Simulation summary

compound, symmetry, functional, high-frequency dielectric constant ε∞ (r2SCAN)
K2MgSnI6, P312, r²SCAN, 3.90